Simulation summary

| Crystal | Symmetry | Theory | Result | measured |
|---|---|---|---|---|
| Mg₇Si₃Te | R3m, no. 160 | r²SCAN | density 2.43 g/cm³; cohesive energy 2.82 eV/atom | - |
| body-centered cubic germanium | Im3̄m, no. 229 | r²SCAN | density 6.45 g/cm³; energy above competing phases 583 meV/atom; cohesive energy 3.30 eV/atom; states at Fermi level 0.47 per eV per atom | Ge (diamond structure, Fd-3m): cohesive energy 3.85 eV per atom (single crystal); Ge (α, Fd-3m): density 5.32 g/cm³ |